Calculated properties

At the RPBE level, diffusion of the pair of substitutional Al and a vacancy on Si sites along the (211) twin boundary in C11b WSi2 (remark: not checked against measurements) shows an E_seg relative to the same defect in bulk WSi₂ (negative = bound) of -0.86 eV.